{"formula": "CuPd3Mn4", "sg": "P4/mmm", "xc": "LDA", "remark": "not the ground state", "magnetic moment per atom [μB per atom]": 2.12}
{"formula": "antiperovskite Mn4N", "sg": "Pm-3m", "case": "under uniaxial strain of +1.5% in the [001] direction, other dimensions fixed", "xc": "HSE06", "magnetic moment per atom [μB per atom]": 3.10, "observed": "unstrained Mn4N (Pm-3m): saturation moment per atom = 0.2 μB (0 K)"}